A carbon atom occupying a nitrogen lattice site (C_N) (site 1 of 2) in CaSiN2 (calcium silicon nitride) (Pna21, orthorhombic) (1 of 16 replaced) was studied in PBEsol, where its energy of substitution equals 4.28 eV. A neutral vacant antimony site (Va_Sb) (next to 4 Ag and 2 Sn) in AgSn4Sb5 (I4/mmm, tetragonal) (supercell of 50 atoms) was studied in r2SCAN (remark: doubtful: the cells may differ in a second way, such as a distortion that only some of them made, so their differences needn't come from the stated change), where its average outward breathing displacement of the defect's nearest neighbours equals 0.100 Å and its maximum host-atom displacement Δr_max equals 0.328 Å. the (11-20) RbSnInCl6 surface (P312, trigonal) (3.5 Å thick) was studied in PBEsol, where its E_vac − E_CBM equals 3.62 eV. Within PBEsol, Cd4ZnSe2Te3 (R3m, rhombohedral) (remark: doubtful: the gap is so narrow that the bands may be inverted) is found to have a conduction-band effective mass of 0.04 m_e. A slab cut parallel to the (11-20) plane of Ba5Sr2 (film thickness ~10 Å, {110}-oriented with respect to the parent cubic axes, La in place of the outermost Ba) was studied in r2SCAN, where its DOS near EF (about ±0.2 eV) equals 1.423 states/eV per atom. ScHfAg (Pnma, orthorhombic) was studied in PET-OMAD-S (machine-learned potential), where its average volume per atom equals 20.2 Å^3/atom. Neutral cadmium on the aluminum site (Cd_Al) (site 1 of 2) in CdAl2S3Se (P1, triclinic) (relative to the pure elements, supercell of 35 atoms) was studied in r2SCAN, where its formation energy equals 2.95 eV. A slab cut parallel to the (10-10) plane of La3In2Ge (thickness t ≈ 9 Å (ordered-cell indices), Mg substitution at the outermost In sites) was studied in AM05, where its computed band gap Eg equals 0.00 eV.